At the r2SCAN+U level, Ni7CaBa8F32 (P1, no. 1) shows a volume of 15 Å3/atom. At the r2SCAN level, CuCa2Ge (P21/m, no. 11) shows a volume of 24 Å3/atom.